Calculated properties

crystal, space group, system, functional, formation energy E_f [eV]
TaWMo2C4, "P3m1, No. 156", "neutral vacancy on the tantalum sublattice (VTa), 32-atom cell, chemical potentials of the pure elements", r2SCAN, 4.20
CaFe4Al8, "I4/mmm, No. 139", "neutral vacancy on the aluminum sublattice (VAl) (10-fold site), 26-atom cell, chemical potentials of the pure elements", r2SCAN, 2.48